phonons alone in PBEsol, at 300 K gives magnesium nitride (Mg10N) (R-3m, No. 166) an electron λ_mfp(300 K) of 17.3 nm. anisotropic Eliashberg theory in r2SCAN predicts that Pd2Ga3Ge (P-4m2) (spin-orbit: if heavy) has a superconducting transition temperature from anisotropic Eliashberg theory in r2SCAN, including any correction for spin-orbit coupling of 2.8 K. DFT-r2SCAN gives the (001) CuB3P2S2 surface (P-4m2, No. 115) (remark: may be polar) a specific surface energy of 1.42 J m-2. HSE06, on the structure from r2SCAN+rVV10 predicts that galena (PbS) (Fm-3m) has a high-frequency dielectric constant (HSE06) of 13.30. When it is measured, the electronic permittivity is 17.2 (NaCl type, 300 K). the bands' velocities (r2SCAN, with PBEsol's spin-orbit correction) predicts that lutetium cadmium oxide (Lu3CdO) (Pm-3m, No. 221) (spin-orbit: if heavy) has an intraband plasma energy at the r2SCAN level of 3.24 eV. r2SCAN+rVV10 gives the (01-18) BiAsSe2S surface (R3m, No. 160) (remark: perhaps lowered by a distortion) a specific surface energy of 0.30 J m-2. DFT-r2SCAN predicts that the (101) MoPt2-type WPt2 surface has a work function Φ of 5.33 eV. DFT-HSE06 gives magnesium tin tantalum oxide (Mg2SnTa2O9) (R-3c, No. 167) a magnetization M of 0.00 μB per atom. r2SCAN+U predicts that the (10-14) PbBiFeTiO6 surface (R3, No. 146) has a specific surface energy of 0.89 J m-2. DFT-r2SCAN gives the (10-11) tantalum monocarbide surface (P63/mmc, No. 194) a specific surface energy of 2.64 J m-2. As measured, TaC (phase not stated) has a mean surface energy of 1.29 J/m² (1373 K). AMSET without the carriers' screening of phonons (r2SCAN's bands fitted to HSE06's, with spin-orbit coupling) gives cadmium phosphide (CdP) (Pbca, No. 61) (temperature: 900, bands: hse06, carriers: electrons, doping: 19) an n-type Seebeck coefficient S (10¹⁹ cm⁻³, 900 K, AMSET) of -439 uV/K, a peak n-type thermoelectric power factor S²σ at 900 K from AMSET of 28.4 μW/(cm K²), an AMSET power factor at 900 K and optimal electron doping along the most favourable axis of 32.4 μW/(cm K²), an n-type power factor anisotropy at 900 K (AMSET, best-axis peak over worst-axis value at the same doping) of 1.3 and a zT_max (n-type, 900 K, assumed κ_lat) of 1.43. DFT-r2SCAN predicts that Mg3B4O (R-3m, No. 166) has a crystal density of 2.87 g/cm^3, an E_hull (compound itself excluded from the hull) of 51 meV per atom, a cohesive energy of 4.92 eV per atom and a N(E_F) of 0.17 per eV per atom. DFT-HSE06 gives beryllium platinum sulfide (Be2PtS3) (P-4m2, No. 115) (temperature: 300) a κ_ph at 300 K along the most thermally conductive direction, from the BTE at the HSE06 level of 76.66 W/m-K, a κ_L,avg (300 K, isotopically pure, BTE, HSE06) of 58.71 W/m-K, a four-phonon scattering rate normalized to the total rate for heat-carrying phonons at 300 K (BTE at the HSE06 level) of 4.9 %, a phonon mean free path at which the normalized cumulative κ_L reaches 0.5 (BTE with HSE06, T = 300 K) of 171.8 nm, a κ_lat (a axis, 300 K, HSE06 BTE) of 76.66 W/m-K and a phononic thermal conductivity κ_ph parallel to the crystallographic b axis at 300 K from the BTE at the HSE06 level of 76.66 W/m-K. DFT-HSE06 predicts that LaBi2Te4I (R3m) has a calculated band gap E_g of 1.44 eV. DFT-HSE06 gives magnesium aluminum fluoride (MgAlF5) (C2/c, No. 15) a calculated band gap E_g of 9.38 eV. G0W0@r2SCAN predicts that chalcopyrite-type BeSiP2 has a calculated spin-orbit-corrected G0W0 minimum direct gap of 2.12 eV and a calculated offset of the smallest direct gap above the band gap in G0W0 with SOC of 0.00 eV.